[HSE06] Rb2TiWN4 (I-4, #82), +1% (001) biaxial strain: a = 5.982 Å, lattice constant c = 8.429 Å, ρ = 5.050 g/cc, average distance from each atom to its closest neighbor = 2.186 Å, shortest bond length from W to its first coordination sphere = 1.853 Å, longest center-to-vertex distance in the W coordination polyhedron = 1.853 Å
[PBEsol] FrKLaAgCl6 (F-43m) (remark: without LO-TO splitting): maximum zone-center phonon frequency (no LO-TO splitting) = 291 cm⁻¹
[PBEsol] Ni3AgCuGa3 (Pmm2), at 4 GPa: volume = 12.6 Å³/atom
[rSCAN] Cu7Ge (Fm-3m, #225): ΔEf = 0.01 eV/atom
[MACE-MPA-0+D3(BJ) (machine-learned potential)] Hf2PtS2Se4 (Cm), +1% uniaxial strain along [001]: volume = 22.3 Å³/atom
[PBEsol] Mo2InGaO8 (Imm2, #44), at 2.5 GPa: magnetic moment = 0.15 μ_B/atom
[HISS+SOC] zinc-blende magnesium selenide (F-43m, #216), sheared by +2.25% between the [001] and [110] axes: calculated minimum direct band gap = 3.880 eV, hole effective mass mh* harmonically averaged over directions = 0.574 mₑ [lab value: unstrained MgSe (zinc blende, F-43m): band gap 4.05 eV (300 K)]
[HSE06] InAlAs2 (P3m1, #156): a = 4.151 Å, lattice constant c = 6.838 Å, ρ = 4.746 g/cc, average distance from each atom to its closest neighbor = 2.504 Å
[HSE06] Bi2TeO6 (Cmce, #64): calculated bandgap energy = 2.54 eV
[HSE06] La2AlGaO6 (R-3): volume = 11.3 Å³/atom
[MS-PBEl] FeNiF6 (R-3, #148): average DOS within approximately ±0.2 eV of the Fermi level = 0.178 states/eV per atom, spin polarization around the Fermi energy = 100 %, largest local magnetic moment (spin contribution) = 3.958 μ_B
[r2SCAN+rVV10] Ba2MnB2O6 (R-3m) (remark: not the ground state): ΔEf = -2.90 eV/atom
[PET-OMat-S (machine-learned potential)] MgGeAs2 (P-4m2): C44 = 30.39 GPa, Poisson's ratio (Voigt–Reuss–Hill average) = 0.298, longitudinal wave speed cL in a polycrystal = 4.494 km/s, speed of sound (shear waves, polycrystal) = 2.412 km/s, Debye temperature from elastic constants = 272.0 K
[r2SCAN] CaRuCuSi2 (I-4m2, #119), -1.5% (001) biaxial strain: a = 3.957 Å, lattice constant c = 10.26 Å, ρ = 5.390 g/cc, average distance from each atom to its closest neighbor = 2.512 Å, shortest bond length from Ru to its first coordination sphere = 2.373 Å, longest center-to-vertex distance in the Ru coordination polyhedron = 2.373 Å
[r2SCAN] Sc6Sb4SeS (C2, #5): volume = 23.4 Å³/atom
[SG4] TlGaSTe (P3m1, #156): average DOS within approximately ±0.2 eV of the Fermi level = 0.106 states/eV per atom
[r2SCAN] Te (tellurium) (Pm-3m, #221), at 1.5 GPa: a = 3.160 Å, ρ = 6.712 g/cc, average distance from each atom to its closest neighbor = 3.160 Å [lab value: Te (hcp) at ambient pressure: density 6240 kg/m³]
[PBEsol] TaRh3Co3Al (Amm2): ΔEf = -0.30 eV/atom
[r2SCAN+SOC] Pt7Al (Fm-3m, #225), +1% [111] uniaxial strain (remark: doubtful: the average over energy may be far from the value at the Fermi level itself, and can even change the other way): average DOS within approximately ±0.2 eV of the Fermi level = 0.945 states/eV per atom
[HSE06+D3(BJ)] Mo3S4Te2 (P3m1, #156), -1% (0001) biaxial strain: total energy per atom referenced to zero strain = 3.524 meV per atom, average of the two in-plane principal stresses (tension taken as positive) = -2.828 GPa
[PBEsol] MnCr2GeS6 (R3, #146), R3-ordered, unlike-pair fraction 25%: magnetic moment = 0.70 μ_B/atom
[TM] SrCaSnGeSe4 (P1, #1) (remark: doubtful: it includes the strain energy of another functional's geometry): energy per atom referenced to the P2/m atomic arrangement = -20.72 meV per atom
[r2SCAN+rVV10] Pt2Sn2MoWS12 (C2, #5) (remark: doubtful: it includes the strain energy of another functional's geometry): ΔEf = -0.50 eV/atom
[CHGNet 0.3.0 (machine-learned potential)] Ba2La2ZnW2O12 (R-3, #148): lowest q = 0 optical phonon frequency ν_opt (minus sign if imaginary) = 60.14 cm⁻¹
[r2SCAN] RuPtPdCu (F-43m, #216), using the FePtPdCu cell parameters: average distance from each atom to its closest neighbor = 2.605 Å, mean bond length between the Ru site and its 8 nearest neighbours = 2.605 Å
[PET-MAD-S 1.6 (machine-learned potential)] Hg2CdSTe2 (I-4m2, #119), using the Hg2ZnSTe2 cell parameters: C44 = 16.99 GPa, Poisson's ratio (Voigt–Reuss–Hill average) = 0.406, longitudinal wave speed cL in a polycrystal = 3.230 km/s, speed of sound (shear waves, polycrystal) = 1.287 km/s, Debye temperature from elastic constants = 140.0 K
[r2SCAN] NaCl-type lutetium bismuthide, -1.5% [001] uniaxial strain (remark: without LO-TO splitting): maximum zone-center phonon frequency (no LO-TO splitting) = 129 cm⁻¹
[PBEsol] Ir2HgGa (P42/mmc, #131) (remark: doubtful: two programs disagree under PBEsol): energy per atom referenced to the Fm-3m atomic arrangement = -57.74 meV per atom
[r2SCAN] Hf5IrGa2 (I4/mmm, #139): volume = 18.6 Å³/atom
[r2SCAN] Ba2AlNbO6 (barium aluminum niobate) (Fm-3m, #225), +2% (111) biaxial strain (remark: doubtful: the result may have an error that comes from the set-up or the analysis): electron band mass = 1.12 mₑ
[HSE06] Ca2CoNi3 (C2/m, #12), +2.4% [010] uniaxial strain: average DOS within approximately ±0.4 eV of the Fermi level = 0.327 states/eV per atom, spin polarization around the Fermi energy = -18.86 %, largest local magnetic moment (spin contribution) = 1.919 μ_B
[B3PW91] Sn2SSeTe2 (C2), C2 order with 50% unlike pairs: calculated bandgap energy = 1.47 eV